DFT results

Crystal & Symmetry & System & Method & Remark & Result \\
\hline
rorisite (CaFCl) & P4/nmm & (001) in-plane biaxial strain of +2.4% & DFT-PBEsol & without LO-TO splitting & highest-frequency Γ mode without LO–TO splitting 327 cm^-1 \\
Co$_{2}$PdGeSi$_{2}$ & P4/mmm & P = 6 GPa & DFT-PBEsol & - & R(589 nm) 51.51 %; optical constant n at 589 nm 2.471; Im(ñ) at 589 nm 2.887; optical constant n at 193 nm 2.353; Im(ñ) at 193 nm 2.989 \\
yttrium copper telluride (YCuTe$_{2}$) & C2/m & - & PET-OMAD-S (machine-learned potential) & without LO-TO splitting & highest-frequency Γ mode without LO–TO splitting 184 cm^-1 \\
AuNa3Te2 & I4_132, no. 214 & - & DFT-PBEsol & doubtful & directionally averaged hole effective mass (harmonic mean) 1.965 mₑ \\